Crystal; Symmetry; Case; Theory; Remark; Result
Se2SnZn; I-42d; -; HSE06@PBE; -; theoretical energy band gap 1.12 eV
HgIn4P4Te; R3m; -; PET-OMat-S (machine-learned potential); -; lowest ω_opt(Γ) (< 0 if imaginary) 20.20 cm^-1
AsGa3Te3; R3m; -; GGA-PBEsol; -; density of electronic states g(E) within roughly 0.2 eV on either side of the Fermi level 0.304 states/eV per atom
CrLuO4; I4_1/amd; spin polarization neglected; optPBE-vdW; doubtful: it includes the strain energy of another functional's geometry; energy difference ΔE relative to the ferromagnetically initialised solution 176.9 meV per Cr atom
B4GaN3P2; R3m; -; SCAN; -; theoretical energy band gap 0.70 eV
CuV2Se4; C2/m; -; HSE; -; density of electronic states g(E) within roughly 0.2 eV on either side of the Fermi level 0.248 states/eV per atom
CrHf2Mn3; R-3m; (10-10) plane strained biaxially by +2.4%; OFR2; doubtful; theoretical energy band gap 0.00 eV
OSn; Pmn2_1; -; rev-vdW-DF2; -; average electron effective mass 0.34 m_0
HfO; P-62m; under uniaxial strain of -1% in the [11-20] direction; GGA-PBEsol; -; "density of electronic states g(E) within roughly 0.2 eV on either side of the Fermi level 0.031 states/eV per atom; elastic strain energy 1.250 meV atom⁻¹; σ_uniaxial (tensile > 0) -3.245 GPa"
In3S6Sb; P2_1/m; -; GGA-PBEsol; -; cell volume per atom 22.7 A^3/atom
CsGeO6Cl; P312; +1.6% uniaxial strain along [11-20]; r²SCAN; -; cell volume per atom 14.9 A^3/atom
Cd5Hg2STe6; Cm; +2.4% equibiaxial strain in (001), other strain components zero; r²SCAN; -; average in-plane normal stress (+ tensile, − compressive) 2.033 GPa
RhSn2; Cmce; under uniaxial strain of -2% in the [100] direction; DFT-LDA; doubtful: the average over energy may be far from the value at the Fermi level itself, and can even change the other way; density of electronic states g(E) within roughly 0.4 eV on either side of the Fermi level 0.394 states/eV per atom
AlGaHgNi3; Pmmm; -; r²SCAN; -; theoretical energy band gap 0.00 eV
In3LiP2Te2; P-4m2; -; GGA-PBEsol; -; bulk modulus 41 GPa
Al4BAs3Sb2; Cm; -; MACE-MPA-0 (machine-learned potential); -; bulk modulus 72 GPa